Computed values

1. VFePd4 (space group P4/mmm): DFT (r2SCAN) (remark: metallic, and in good metals electrons carry most of the heat) bulk over shear modulus 2.63, longitudinal sound speed 5.04 km/s, transverse sound speed 2.53 km/s, mean sound speed 2.84 km/s, Debye temperature 347 K, minimum lattice thermal conductivity 0.95 W/(m K)
2. AlGe (space group Cmc21): DFT (r2SCAN) (remark: metallic, and in good metals electrons carry most of the heat) bulk over shear modulus 1.87, longitudinal sound speed 5.49 km/s, transverse sound speed 3.07 km/s, mean sound speed 3.41 km/s, Debye temperature 365 K, minimum lattice thermal conductivity 0.83 W/(m K)
3. YSc2GaC (space group P4/mmm): DFT (r2SCAN) (remark: metallic, and in good metals electrons carry most of the heat) bulk over shear modulus 1.18, longitudinal sound speed 6.86 km/s, transverse sound speed 4.33 km/s, mean sound speed 4.76 km/s, Debye temperature 527 K, minimum lattice thermal conductivity 1.2 W/(m K)
4. CaZr4N6 (space group Cmcm): DFT (r2SCAN) bulk over shear modulus 1.78, longitudinal sound speed 7.58 km/s, transverse sound speed 4.30 km/s, mean sound speed 4.78 km/s, Debye temperature 604 K, minimum lattice thermal conductivity 1.6 W/(m K)
5. Ba2ScGaO5 (space group Imma): DFT (r2SCAN) bulk over shear modulus 1.84, longitudinal sound speed 5.92 km/s, transverse sound speed 3.32 km/s, mean sound speed 3.70 km/s, Debye temperature 444 K, minimum lattice thermal conductivity 1.1 W/(m K)
6. Mn3Pd3Au2 (space group Cmmm): DFT (r2SCAN) (remark: metallic, and in good metals electrons carry most of the heat) bulk over shear modulus 2.47, longitudinal sound speed 4.34 km/s, transverse sound speed 2.22 km/s, mean sound speed 2.49 km/s, Debye temperature 297 K, minimum lattice thermal conductivity 0.79 W/(m K)
7. K2AlF5·H2O (space group Cmcm): DFT (r2SCAN) bulk over shear modulus 2.23, longitudinal sound speed 3.99 km/s, transverse sound speed 2.11 km/s, mean sound speed 2.36 km/s, Debye temperature 305 K, minimum lattice thermal conductivity 0.86 W/(m K)
8. La6AuIn (space group I4/mmm): DFT (r2SCAN) (remark: metallic, and in good metals electrons carry most of the heat) bulk over shear modulus 2.38, longitudinal sound speed 2.87 km/s, transverse sound speed 1.49 km/s, mean sound speed 1.67 km/s, Debye temperature 156 K, minimum lattice thermal conductivity 0.32 W/(m K)
9. Sr5SnTe6 (space group C2/m): r2SCAN+rVV10 bulk over shear modulus 1.65, longitudinal sound speed 3.69 km/s, transverse sound speed 2.14 km/s, mean sound speed 2.37 km/s, Debye temperature 213 K, minimum lattice thermal conductivity 0.40 W/(m K)
10. Fe2As3 (space group R-3c): DFT (r2SCAN) (remark: metallic, and in good metals electrons carry most of the heat) bulk over shear modulus 1.51, longitudinal sound speed 5.24 km/s, transverse sound speed 3.11 km/s, mean sound speed 3.44 km/s, Debye temperature 407 K, minimum lattice thermal conductivity 1.0 W/(m K)
11. Sr6Al7O16F (space group I-42d): DFT (r2SCAN) bulk over shear modulus 2.06, longitudinal sound speed 7.05 km/s, transverse sound speed 3.83 km/s, mean sound speed 4.27 km/s, Debye temperature 509 K, minimum lattice thermal conductivity 1.3 W/(m K)
12. CaMnPH (space group P4/nmm): DFT (r2SCAN) bulk over shear modulus 1.32, longitudinal sound speed 5.75 km/s, transverse sound speed 3.53 km/s, mean sound speed 3.90 km/s, Debye temperature 462 K, minimum lattice thermal conductivity 1.1 W/(m K)